We ran r2SCAN+rVV10 on zb-Al<sub>0.67</sub>Sc<sub>0.33</sub>N:Lu with Lu on 8.33% of cation sites (zero stress, one Al<sub>28</sub>Sc<sub>16</sub>Lu<sub>4</sub>N<sub>48</sub> special quasirandom structure (SQS)) and found that its crystal volume per cation-sublattice site is 24.18 Å3.
We ran r2SCAN+rVV10 on cation-codoped polar orthorhombic HfO<sub>2</sub> containing Y (12.5% of cation sites) and Nb (12.5% of cation sites) (0 GPa, one Hf<sub>24</sub>Y<sub>4</sub>Nb<sub>4</sub>O<sub>64</sub> quasirandom supercell, spatially uniform +P to −P switching, cross-plane oxygen motion through Pbcm) and found that its volume per cation site at the transition state is 32.88 Å3 and its calculated VBM–CBM gap (at the transition state) is 3.46 eV.